DFT results

Compound & System & Method & Remark & Initial-state ΔBE(O 1s) vs. the O mean in the defect-free film [eV] & O 1s BE shift (initial state only, same atom, defective minus pristine) [eV] \\
\hline
amorphous InGaZnO4 & O atom (bonded to 1 In, 1 Ga and 2 Zn; 3.29 Å from the defect) at an O vacancy holding two H (charge +2; as one H on metal and a hydroxyl; the missing O was bonded to 2 Ga and 1 Zn; nearest metals Ga at 1.8 Å, Ga at 1.9 Å, Zn at 2.5 Å, Zn at 3.9 Å and Ga at 3.9 Å) & r²SCAN & not checked against measurements; a learned potential made the glass; without the cell's charged background, about 0.2 eV higher per unit of positive charge; with the core hole its sign may differ & 0.26 & 0.05 \\